Simulation summary

formula  symmetry  system  theory  remark  magnetic moment [μ_B/atom]
RbGdSe2  R-3m, rhombohedral  -  MS-PBEl  -  1.75
Mn2FeB2  P4/mbm, tetragonal  (101) surface plane, 9.0 Å film  HISS  -  1.72
Cr2Pd2AgAu3  Fmmm, orthorhombic  -  DFT (PBEsol)  -  1.03
Hf2VSnS8  P2/m, monoclinic  atomically thin sheet, 2 layers  rVV10  -  0.08
ZrW2Cr3N6  P312, trigonal  -  DFT (PBEsol)  -  0.11
PtNiF2  R-3m  (11-20) surface, 7.0 Å film  DFT (r2SCAN)  doubtful  0.70
BaAg2VSe3S  P1  -  hybrid DFT (HSE06)  -  0.13
Mn5CoNi4  P4/m  -  DFT (r2SCAN)  -  2.39